Calculated properties

Within N12, the CdMgSTe (11-20) surface (R3m, #160) (d_slab = 6.5 Å) (remark: doubtful: it includes the strain energy of another functional's geometry) is found to have a surface energy of 0.26 J/m².
Pt3B2 (R-3c, #167) was studied in r²SCAN+SOC, where its density of states within about 0.2 eV of the Fermi level equals 0.132 states/eV per atom.